First-principles data

| Crystal | Symmetry | System | Method | Result |
|---|---|---|---|---|
| AlN | P63mc | interstitial C at the threading mixed (a+c) dislocation, Burgers vector 1/3⟨11-23⟩, line along [0001], glide plane (1-100), lowest core structure found, one defect per 10.0 Å of line | r²SCAN | distance between C and its closest neighboring atom at the core, charge 0 1.56 Å; q_Löwdin(C) at the dislocation core, defect charge q = 0 -0.41 e; distance from the dislocation core center to the most stable site, q = 0 3.0 Å; ΔV/V (Voronoi) of its most favorable site in the clean core (q = 0) -0.8 % |
| gallium(III) arsenide (GaAs) | No. 216 | C on Ga's site at the As core of the perfect 60° dislocation, Burgers vector 1/2⟨110⟩, line along ⟨110⟩, glide plane (111), core structure: glide set, with a 5/7 ring and a single period, one defect per 16.0 Å of line | r²SCAN | distance between C and its closest neighboring atom at the core, charge +1 2.04 Å; q_Löwdin(C) at the dislocation core, defect charge q = +1 -0.49 e; distance from the dislocation core center to the most stable site, q = +1 3.1 Å; ΔV/V (Voronoi) of its most favorable site in the clean core (q = +1) -6.3 % |
| gallium(III) phosphide (GaP) | No. 216 | C on P's site at the Ga core of the 30° Shockley partial, Burgers vector 1/6⟨112⟩, line along ⟨110⟩, glide plane (111), core structure: glide set, with its core atoms paired along the line, one defect per 15.4 Å of line | r²SCAN | distance between C and its closest neighboring atom at the core, charge +1 1.94 Å; q_Löwdin(C) at the dislocation core, defect charge q = +1 -0.78 e; distance from the dislocation core center to the most stable site, q = +1 3.0 Å; ΔV/V (Voronoi) of its most favorable site in the clean core (q = +1) -0.3 % |